First-principles data

cubic molybdenum (space group No. 229), Zn randomly substituted for Mo, 6.0 for every 100 atomic sites of the perfect crystal
functional: LDA on PBEsol geometries
density of states at the Fermi level: 0.59 states/(eV atom)

zinc-blende phase of Al0.75Sc0.25N in which beryllium substitutes for 8.33% of the cations and oxygen for 8.33% of the anions, relaxed lattice parameters and positions (zero stress), one Al32Sc12Be4N44O4 SQS, no configurational averaging
functional: r2SCAN+rVV10
mean Bader charge of Al: 2.49 e
mean Bader charge of Sc: 1.88 e
mean Bader charge of Be: 1.74 e
mean Bader charge of N: -2.33 e
mean Bader charge of O: -1.60 e

layer of SiO2 on top of Si3N4, O vacancy (charge 0; 5.2 Å into the amorphous SiO2 from the interface; nearest its centre are Si at 1.3 Å, Si at 1.4 Å and O at 2.2 Å) in a stack
functional: PBEsol on HSE06 geometries
remark: atoms' shifts narrowly missed their lab check; one small model of the interface
initial-state Si 2p binding-energy shift caused by the defect (one atom 3.9 Å from the defect's centre): 0.16 eV
initial-state O 1s binding-energy shift caused by the defect (one atom 4.0 Å from the defect's centre): 0.04 eV
initial-state O 1s binding-energy shift caused by the defect (one atom 4.2 Å from the defect's centre): -0.04 eV

the gas-phase reaction AlMeCl2(PMe3) → AlMeCl2 + PMe3
functional: a collision-limit estimate on ωB97M(2)//PBE0-D3(BJ)
remark: not checked against measurements
log10 of an upper bound on the high-pressure rate constant in s⁻¹ (200 °C): 5.2
log10 of an upper bound on the high-pressure rate constant in s⁻¹ (300 °C): 7.5
log10 of an upper bound on the high-pressure rate constant in s⁻¹ (400 °C): 9.2

ZB gallium monoarsenide, Co interstitial defect (Co_i), charge state +1, 2 unpaired electrons, free-carrier scattering neglected
functional: PBEsol (partly with r2SCAN force constants) + T-matrix and Boltzmann transport
remark: the same calculation in r2SCAN missed its lab check on dopants that give free carriers; the defect's scattering is probably a little low; leaves out scattering by the defect's spin or reorientation
threshold defect concentration (lowering the lattice thermal conductivity at 300 K by 10%): 1.4e+19 cm⁻³
threshold defect concentration (lowering the lattice thermal conductivity at 300 K by 50%): 3e+20 cm⁻³

product complex of the gas-phase reaction Ru(dmpd)2 + Si(NH2)4 → Ru(dmpd)(NH2) + Si(NH2)3(CH(C(CH2)(CH3))2), singlet; second reactant: a molecular model of an amino group; surface modeled: silicon nitride; dmpd: 2,4-dimethylpentadienyl
functional: r2SCAN-D4//ωB97X-D3(BJ)
remark: not checked against measurements
enthalpy at 298 K relative to the separated reactants: 144.5 kJ/mol

silanol-terminated alpha-cristobalite SiO2 (101) surface, 4.9 OH nm⁻², all single silanols, etch step (*NH)3SiF + HF(g) + NH3(g) → (*NH)2SiF2 + *NH2 + NH3(g) (HF breaking the Si-N back bond, with NH3 as the proton's relay; NH in place of three of the site's O neighbours), in-plane supercell area: 1.63 nm2
functional: rev-vdW-DF2//r2SCAN+rVV10
remark: r2SCAN+rVV10 missed its lab check on barriers; a higher saddle may lie on the way; the saddle covers only a later part of the step; the saddle covers only part of the step
activation barrier (from the adsorbed state): 1.06 eV
transition-state energy (relative to the separated reactants): -0.49 eV
reverse barrier (from the adsorbed products): 0.50 eV
overall barrier (largest rise from any state to a later one, desorption included): 1.16 eV

amorphous Ga-Zn-O with Ga:Zn = 1:2, Ga atom (neighbours O at 1.81, 1.88 and 1.90 Å; nearest metal Zn at 2.55 Å; 2.13 Å from the defect) with the most spin in its sphere at an O vacancy holding one H (charge 0; as H on metal; the missing O was bonded to 2 Ga and 1 Zn; nearest metals Zn at 1.6 Å, Ga at 1.9 Å, Ga at 2.1 Å, Zn at 3.1 Å and Zn at 3.5 Å)
functional: LAK on r2SCAN geometries
remark: a learned potential made the glass; this form is never the stable one in HSE06
net s spin on the atom (in its PAW sphere): 0.111 electrons
net p spin on the atom (in its PAW sphere): 0.126 electrons
net d spin on the atom (in its PAW sphere): 0.012 electrons

amorphous indium gallium zinc oxide with an atomic ratio of In:Ga:Zn = 3:2:1, In atom (bonded to 5 O; to 4 O without the defect; 3.42 Å from the defect) at an O vacancy (charge +2; the missing O was bonded to 2 In, 1 Ga and 1 Zn; nearest metals Ga at 2.0 Å, In at 2.1 Å, Zn at 2.2 Å, In at 2.2 Å and In at 3.4 Å)
functional: DFT (r2SCAN)
remark: not checked against measurements; a learned potential made the glass; without the cell's charged background, about 0.2 eV higher per unit of positive charge; with the core hole its sign may differ
initial-state In 1s binding-energy shift (relative to its element's mean in the defect-free film): 0.39 eV
initial-state In 1s binding-energy shift (relative to the same atom without the defect): 0.15 eV

a single Rh adatom at a close-packed step of Ag(100)
functional: transition-state theory on PBEsol with r2SCAN+rVV10's prefactor
remark: the same calculation in r2SCAN+rVV10 missed its lab check on barriers; the adatom is metastable, as it's lower once it enters or rearranges the surface
rate per path of hopping along the step's foot (25 °C): 210 s⁻¹
rate per path of hopping along the step's foot (100 °C): 25000 s⁻¹
rate per path of hopping along the step's foot (250 °C): 5.6e+06 s⁻¹
rate per path of hopping along the step's foot (400 °C): 1.1e+08 s⁻¹

monoclinic gallium sesquioxide, S substitutional on O (SO), charge +3, spin 1/2, on the O site with 3 Ga at a mean 1.91 Å, about C1 symmetry, nucleus: O with 1 S at 1.58 Å and 1 Ga at 2.02 Å, 1.58 Å from the atom with the most spin
functional: r2SCAN on HSE06 geometries
remark: this charge is never the stable one
quadrupole coupling eQVzz/h of ¹⁷O: -9.28 MHz
net spin on the atom (in its Voronoi cell): 0.166 electrons

N2 adsorbed on Rh(111) precovered with 1.9 (EtCp) per nm², 1.57 nm² cell
functional: rev-vdW-DF2
remark: this method missed its lab check on clean surfaces; the clean surface's cell may differ in width
change in adsorption energy from the clean surface (positive if weaker): 0.00 eV